{"formula": "elementary step CH₃C(O)₂CHC(CH₃)O* + O* → CH₃C(O)₂CHC(CH₂)O* + OH* on Rh(211)", "xc": "rev-vdW-DF2", "remark": "this method missed its lab check", "activation barrier from reactants adsorbed at infinite separation [eV]": 0.98}
{"formula": "dried non-crystalline SiO₂ with strained, surface-exposed Si and free OH at an areal density of 1.4 nm⁻²", "case": "surface Si atom (bonded to 3 O, and to C of the adsorbate; 1.4 Å below the adsorbate-free surface's top heavy atom) beside reacted MgCp2 (split into C5H5Mg (on O) and C5H5 (on Si)), θ = 0.69 nm⁻²", "xc": "r²SCAN+rVV10", "remark": "one small patch, and a learned potential made the glass; the surface is metastable, as it has a lower form; other products may be lower", "minimum bond distance r_min(Si–O) [Å]": 1.62, "longest Si-O bond distance [Å]": 1.64, "Si(surface)-C(adsorbate) bond distance [Å]": 1.87}
{"formula": "the aqueous cleavage of the Si-N bond of Si(NH2)2(OH)-NHSiH3 (a cluster model of silicon nitride) by water (helped by acetic acid)", "case": "3 further explicit waters, etchant at 1 mol/L, associative path", "xc": "LC-ωPBE-D3(BJ)/SMD//B3LYP-D4", "remark": "this method missed its lab check", "relative Gibbs energy of TS4 (Si-O bond forming, 25 °C, separated reactants = 0) [kJ/mol]": -9.4, "G(INT4, adduct) − G(separated reactants) at 25 °C [kJ/mol]": -16.7, "Gibbs free energy at 25 °C of adduct intermediate Int5 referenced to the infinitely separated reactants [kJ/mol]": -20.9, "Gibbs energy of the sixth transition state relative to the separated reactants (2 H transfers, 25 °C) [kJ/mol]": -6.6, "free-energy change for forming the sixth intermediate (adduct) from the separated reactants at 25 °C [kJ/mol]": -52.4, "Gibbs energy of the seventh transition state relative to the separated reactants (Si-N breaks, 25 °C) [kJ/mol]": -29.2}
{"formula": "Ga-doped layered hexagonal Al₀.₆₇Sc₀.₃₃N (8.33% of cation sites, layers held flat)", "case": "+3% biaxial strain relative to the wurtzite phase's (0001) plane, one Al₂₈Sc₁₆Ga₄N₄₈ SQS cell", "xc": "r²SCAN+rVV10", "remark": "not checked against measurements", "cell parameter a [Å]": 3.364, "lattice parameter c [Å]": 4.390}